DFT results

Task: estimate the DFT-LDA result for C₁₀H₆Cl₂N₂O₄ in P1̄, #2 (ε_biax = -2% in the (001) plane).
Answer: calculated direct gap E_g,dir 1.313 eV

Q: What does r²SCAN give for In5PSb4 in Cmmm (at 2 GPa)?
A: The V/N is 26.3 Å^3/atom.

Task: estimate the MS2 result for Al in Fm-3m.
Answer: calculated energy band gap 0.00 eV
When it is measured, the band gap is 0 eV (a metal, no gap).

Q: What does HSE06+D3 give for C₈H₉NTe in P1̄, #2?
A: The V/N is 11.2 Å^3/atom.

Q: What does PET-MAD-S 1.6 (machine-learned potential) give for Cs₃PS₂Se in Cm, #8 (Cm configuration, 33% heteroatomic pairs)?
A: The arithmetic mean of the Voigt and Reuss shear moduli is 6.75 GPa, the Young's modulus (Voigt–Reuss–Hill average) is 17.57 GPa, the Γ-point frequency of the computational cell's topmost phonon branch is 442.4 cm^-1, the energy difference ΔE with respect to the Cm arrangement having 67% dissimilar-atom pairs is -0.010 meV atom⁻¹, the Poisson's ratio (Voigt–Reuss–Hill average) is 0.300 and the longitudinal wave velocity of the polycrystalline aggregate is 2.493 km/s.

Task: estimate the rev-vdW-DF2 result for SSb₈Se₅Te₆ in Cm, #8 (uniaxial strain ε = +1.5% along [100]).
Answer: total energy per atom referenced to zero strain 0.550 meV atom⁻¹ and applied uniaxial stress (σ > 0 for tension) 0.412 GPa

Task: estimate the HSE result for Cl₇IMo₂O₂ in P1, #1 (2 GPa) (remark: doubtful).
Answer: harmonic mean of the directional hole effective masses 2.135 m0

Q: What does GGA-PBEsol give for Al₂GeMnO₆ in R3, #146 (remark: without LO-TO splitting)?
A: The highest optical phonon frequency at Γ is 704 cm^-1.

Task: estimate the PBEsol+DMFT result for Co₃Pt₂ in P3̄m1, #164 (ε_biax = +1.5% in the (0001) plane).
Answer: largest paramagnetic-state d-shell local moment at long times 1.210 Bohr magnetons, instantaneous d-shell moment (maximum over sites) 1.771 Bohr magnetons and QP mass enhancement 2.500

Task: estimate the SevenNet-0 (machine-learned potential) result for InAu2Al2P5 in C2221.
Answer: V/N 22.2 Å^3/atom

Task: estimate the B3LYP result for Hf3ZrO8 in Cc (remark: doubtful: it includes the strain energy of another functional's geometry).
Answer: ΔE relative to the Pm configuration -0.148 meV atom⁻¹

Task: estimate the r²SCAN+rVV10 result for Cl₂H₅N in Imm2, #44 (+1.8% shear, axes [010] and [001]).
Answer: effective mass of electrons 0.46 m0

Task: estimate the GGA-PBEsol result for Ti15Al6Bi2As in Fmmm.
Answer: heat of formation -0.35 eV atom⁻¹

Q: What does HSE give for C₂Ge₃Pb in P3m1, #156 (ε_biax = -1.5% in the (112̄0) plane)?
A: The calculated energy band gap is 0.00 eV.

Task: estimate the r²SCAN result for Al₄IrRh₃ in P4/mmm, #123 (ε_biax = +2% in the (110) plane).
Answer: strain perpendicular to the (110) plane -1.489 %

Q: What does GGA-PBEsol give for Al2PSb in I-42d (-1.6% uniaxial strain along [100])?
A: The effective mass of electrons is 0.34 m0.

Q: What does DFT-LDA give for BrCl₃Sn in Pmn2₁, #31 (0.5 GPa)?
A: The calculated direct gap E_g,dir is 2.840 eV.

Task: estimate the GGA-PBEsol result for CoPdRhZr in Pmmm, #47.
Answer: calculated energy band gap 0.00 eV

Task: estimate the MS2 result for InNi₃ in Pm3̄m, #221.
Answer: DOS near E_F (about ±0.2 eV) 0.544 states/eV per atom, mean Fermi speed 3.255 10⁵ m/s, degree of spin polarisation around E_F -48.96 % and highest spin moment of any atom 0.406 Bohr magnetons

Q: What does HSE give for Fe₂Si in P3̄m1, #164 (ε_biax = +1% in the (0001) plane)?
A: The calculated energy band gap is 0.00 eV.

Task: estimate the PBEsol+SOC result for GaLiMn₂O₆ in R3, #146 (FM ordering).
Answer: net magnetic moment μ 0.60 μB per atom

Task: estimate the rMS-RPBEl result for Ta in Fd3̄m, #227.
Answer: DOS near E_F (about ±0.2 eV) 1.072 states/eV per atom and ΔE relative to Cccm -1.230 meV atom⁻¹

Q: What does SevenNet-l3i5 (machine-learned potential) give for Sc7Ni2Te2 in Imm2 (+1.5% uniaxial strain along [100])?
A: The V/N is 21.6 Å^3/atom.

Task: estimate the SOGGA result for Ni₁₃Ti₃ in P6̄m2, #187 (remark: doubtful: it includes the strain energy of another functional's geometry).
Answer: heat of formation -0.35 eV atom⁻¹